{"formula": "InAl3Sb4", "sg": "P3m1", "case": "+3% biaxial strain in the (11-20) plane", "xc": "PBE0", "V/N [A^3/atom]": 32.0}
{"formula": "Ti3Mo", "sg": "Immm", "xc": "hybrid DFT (HSE06)", "V/N [A^3/atom]": 16.6}